Computed values

| formula | space group | functional | bulk modulus [GPa] |
|---|---|---|---|
| Hg4ZnCdTe6 | C2, no. 5 | PET-OMAD-S (machine-learned potential) | 33 |
| ordered HgTe0.25Se0.75 | P-43m, no. 215 | DFT (PBEsol) | 49 |